Simulation summary

## O₂ interstitial in amorphous In-Ga oxide with a cation ratio of In:Ga = 1:5, at the edge of a void, where it stays an S = 1 O₂ molecule at net charge 0, neither O attached to a metal atom
HSE06 (relaxed in HSE06) results
remark: a learned potential made the glass; not checked against measurements, and a related check on crystals missed; one site in one model
U_eff: -0.45 eV

## Si on Hf's site near the interface of monoclinic HfO2(001) on amorphous SiO2, m-HfO₂, 5.8 Å from interface 1, 7×O coordination
TASK results
remark: one site in one model; the same calculation in HSE06 missed its lab check
effective Hubbard correlation energy U of the defect at charge -1: 0.25 eV

## interstitial O₂ in amorphous InGaZnO_x (In:Ga:Zn = 1:4:1), mean over sites beside voids
HSE06 (relaxed in HSE06) results
remark: a learned potential made the glass; not checked against measurements, and a related check on crystals missed
U_eff: 0.12 eV

## V_As near the In₀.₅Ga₀.₅P/GaAs(001) interface, with the In₀.₅Ga₀.₅P pseudomorphic, d = 2.1 Å from interface 1 into GaAs, NN: 4 Ga
HISS results
remark: one site in one model; includes a wider rearrangement of the stack; the same calculation in HSE06 missed its lab check
effective Hubbard correlation energy U of the defect at charge -1: 0.42 eV

## interstitial H atom near the interface of a Si₃N₄ layer on Si(111), Δz = 4.1 Å into Si from interface 2, 2 Si bonded in the +1 state, 1 Si in the -1 state
HISS results
remark: one site in one model; its depth differs with its charge; the same calculation in HSE06 missed its lab check
effective Hubbard correlation energy U of the defect at charge 0: 0.17 eV

## Si vacancy near the interface of an Al₂O₃ layer on 4H-SiC(0001), site bound to 4 C in 4H-SiC, 4.0 Å from interface 2, where its (0001̄) carbon face meets Al₂O₃
TASK results
remark: one site in one model; the defect moves or rebonds away from this site; includes a wider rearrangement of the stack; involves a charge that breaks a bond of the interface's own; a broken-symmetry spin state; the same calculation in HSE06 missed its lab check
effective Hubbard correlation energy U of the defect at charge 0: 0.33 eV

## Al₂O₃/Al₀.₂₅Ga₀.₇₅N(0001) interface with a nearby aluminum vacancy, Al₀.₂₅Ga₀.₇₅N side of interface 1, the Ga-face (0001) of Al₀.₂₅Ga₀.₇₅N facing Al₂O₃, 0.8 Å in, 3 N and 1 O neighbours
TASK results
remark: one site in one model; a broken-symmetry spin state; the same calculation in HSE06 missed its lab check
effective Hubbard correlation energy U of the defect at charge -1: 0.73 eV

## interstitial C near the interface of nitrided SiO2 on the polar faces of 4H-SiC, 5.6 Å into the amorphous SiO2 from interface 1, the Si face, (0001), of 4H-SiC against nitrided SiO2, bonded to 1 O + 1 Si at charge +2, bonded to 1 O + 2 Si at charge -1
HISS results
remark: one site in one model; includes a wider rearrangement of the stack; not converged with the cell's size; the same calculation in HSE06 missed its lab check
effective Hubbard correlation energy U of the defect at charge +1: 0.15 eV

## V_Si near the SiO₂/Si(111) interface, 1.9 Å on the Si side of interface 1, site bonded to 4 Si atoms
TASK results
remark: one site in one model; a nearby site is lower; a lower state of another sort isn't counted; the same calculation in HSE06 missed its lab check
effective Hubbard correlation energy U of the defect at charge +1: 0.19 eV
effective Hubbard correlation energy U of the defect at charge 0: 1.08 eV

## C interstitial near the amorphous Al₂O₃/amorphous InGaZn₄O₇ interface, in a-Al₂O₃, 2.0 Å from interface 2, bonded to 1 Al + 2 O for q = +2 and 2 Al + 1 O for q = 0
r2SCAN meta-GGA results
remark: one site in one model; includes a wider rearrangement of the stack; not converged with the cell's size; the same calculation in HSE06 missed its lab check
effective Hubbard correlation energy U of the defect at charge +1: -1.30 eV

## V_Ga near the Al₂SiO₅/GaN(0001) interface, GaN side of interface 1, the Ga-face (0001) of GaN facing Al₂SiO₅, 0.8 Å in, 3 N and 1 O neighbours
HSE06 hybrid DFT results
remark: one site in one model; this method missed its lab check
effective Hubbard correlation energy U of the defect at charge -2: 0.70 eV

## vacant Ga site near the interface of pseudomorphic Al₀.₂₅Ga₀.₇₅N on GaN(0001), in GaN, 3.6 Å from interface 1 (GaN (0001), Ga face, against Al₀.₂₅Ga₀.₇₅N), 4 N neighbours
r2SCAN meta-GGA results
remark: one site in one model; the defect moves or rebonds away from this site; includes a wider rearrangement of the stack; the same calculation in HSE06 missed its lab check
effective Hubbard correlation energy U of the defect at charge +3: 0.80 eV